At the r2SCAN+rVV10 level, Li₂GeS₃ (space group Imm2) shows a net spin moment of 0.00 μ_B/atom.

According to r²SCAN, YMg₇Zr₂ (space group P6̄m2) (remark: the magnetic order is undecided) has a net spin moment of 0.07 μ_B/atom.

According to r2SCAN+rVV10, Ba₅Sn₆O₁₅ (space group P3̄m1) has a net spin moment of 0.00 μ_B/atom.

According to r²SCAN, AgZn2InSe4 (space group I-42m) has a net spin moment of 0.00 μ_B/atom.

At the r²SCAN level, PbBi4Nb2O11Te (space group Pmc21) shows a net spin moment of 0.00 μ_B/atom.

According to r²SCAN, Cr₄C₃N (space group Pmm2) has a net spin moment of 0.00 μ_B/atom.

According to r2SCAN+rVV10, OF₂ (space group Aea2) has a net spin moment of 0.00 μ_B/atom.

At the r²SCAN level, Ac3NbO7 (space group Cmm2) shows a net spin moment of 0.00 μ_B/atom.